DFT results

When YHfF7 (P21) is calculated with DD-r2SCANH with spin-orbit coupling, the Eg^dir − Eg (DD-r2SCANH) is 0.02 eV.
When KNaNb2O6 (NKN) (R3, #146) is calculated with DD-r2SCANH with spin-orbit coupling, the Eg^dir − Eg (DD-r2SCANH) is 0.00 eV.